DFT results

Calculations on the reaction CH3N(C)CH2CH2N(CH3)CH3* → CH3N(C)CH2CH2N(CH2)CH3* + H* on Al/Ni-terminated NiAl(110) with rev-vdW-DF2 (remark: not checked against measurements) yield a reaction energy (each species adsorbed separately) of 0.54 eV. Calculations on an In atom (bonded to 6 O; 3.91 Å from the defect) at an O vacancy holding two H (charge +2; as one H on metal and a hydroxyl; the missing O was bonded to 1 In and 2 Ga; nearest metals Ga at 1.7 Å, Ga at 2.2 Å, In at 2.4 Å, In at 3.2 Å and Ga at 3.4 Å) in amorphous InGaO_x (In/Ga = 3/1) with LAK on r2SCAN geometries (remark: such values missed their lab check, which had only other elements; a learned potential made the glass; includes a lasting rearrangement of the glass) yield a quadrupole coupling C_Q of ¹¹⁵In of -175 MHz. With ωB97M(2)//PBE0-D3(BJ), we obtain for the gas-phase reaction Ti(C5Me5)(OtBu)3 → Ti(C5Me5)(OH)(OtBu)2 + Me2C=CH2 (remark: not checked against measurements) a reaction enthalpy at 298 K of 71.0 kJ/mol. With r2SCAN+rVV10, we obtain for monoclinic (P21/c) Hf0.5Zr0.5O2 with Sn on 12.5% of the cation sites (stress-free, one quasi-random Hf14Zr14Sn4O64 cell) a density of 7.896 g/cm³ and an effective polar phonon frequency of 345 cm-1.